DFT results

DFT-r2SCAN gives orthorhombic Sn$_3$CuY$_2$ [Fmmm, No. 69] an abs. cross section per particle volume (small sphere in water, 400–700 nm) of 14 μm²/μm³ and an abs. cross section per particle volume (small sphere in water, 700–1350 nm) of 3.5 μm²/μm³.

r2SCAN+rVV10 gives tetragonal RbBrCl [I4/mmm, No. 139] a Br–Br nearest-neighbor distance of 2.44 angstrom, a Br–Cl nearest-neighbor distance of 2.82 angstrom and a Rb–Cl nearest-neighbor distance of 3.24 angstrom.

r2SCAN+rVV10 predicts that NdSb2 [Cmce] has a N(E$_F$) of 0.25 per eV per atom.

DFT-r2SCAN gives orthorhombic IrNi$_4$La [Cmmm, No. 65] an imaginary part of the interband dielectric function at 3 eV of 14 and an imaginary part of the interband dielectric function at 5 eV of 7.3.

DFT-r2SCAN gives monoclinic Pd$_9$Ca$_2$As$_3$ [C2/c, No. 15] an average partial charge on calcium by Bader partitioning of 1.42 e, an average partial charge on palladium by Bader partitioning of -0.29 e and an average partial charge on arsenic by Bader partitioning of -0.07 e.

DFT-HSE06 predicts that monoclinic PuThCs$_2$S$_4$ [P2/m, No. 10] has a calculated band gap of 0.00 eV.

DFT-r2SCAN predicts that WCr2Ni9 [P4/mmm] has an average partial charge on tungsten by Bader partitioning of 0.85 e, an average partial charge on chromium by Bader partitioning of 0.83 e and an average partial charge on nickel by Bader partitioning of -0.28 e.

r2SCAN+rVV10 gives orthorhombic Bi$_2$AgSbS$_5$ [Cmc2$_1$, No. 36] a mean energy of the filled antimony 5s states measured from the valence band edge of -8.52 eV, a Sb 5p PDOS per atom integrated over occupied states of 2.4, a S 3p PDOS per atom integrated over occupied states of 4.7 and a mean energy of the filled sulfur 3p states measured from the valence band edge of -2.98 eV.

DFT-r2SCAN gives Ba2Ag5Zn5 [Pmmm] an average partial charge on barium by Bader partitioning of 1.21 e, an average partial charge on silver by Bader partitioning of -0.43 e and an average partial charge on zinc by Bader partitioning of -0.06 e.

r2SCAN with spin–orbit coupling predicts that monoclinic Sn$_2$BaF$_6$ [C2/c, No. 15] has a VB spin splitting of 0.00 meV, a spin-splitting coefficient α$_{VB}$ of 0.00 eV Å, a conduction-band spin splitting of 0.00 meV and a SOC-induced spin-splitting parameter α (conduction band) of 0.00 eV Å.

r2SCAN+rVV10 predicts that cubic Bi$_3$Y$_4$ [I-43d, No. 220] (remark: metallic, and in good metals electrons carry most of the heat) has a ratio of bulk modulus to shear modulus of 2.06, a compressional wave velocity of 3.64 km s⁻¹, a transverse sound velocity of 1.98 km s⁻¹, a mean sound velocity v$_m$ of 2.20 km s⁻¹, a Debye temperature θ$_D$ of 213 K and a minimum lattice thermal conductivity κ$_{min}$ of 0.44 W/(m K).

r2SCAN+rVV10 shifted to the HSE06 gap predicts that monoclinic NbCsCl$_6$ [C2/c, No. 15] has a n (λ = 589 nm, E nearly ⊥ ab) of 2.11, a b-axis refractive index at 589 nm of 2.13 and a n(589 nm) at 5° from the a axis of 2.14.